LiSrHfPd (P4/nmm)
functional: r2SCAN
ρ: 6.46 g cm⁻³
E_coh: 3.77 eV atom⁻¹
DOS at E_F: 0.451 per eV per atom

Cu2ZnGeO4 (P2/m), spin polarization neglected
functional: HSE06+D3
formation energy: -1.19 eV atom⁻¹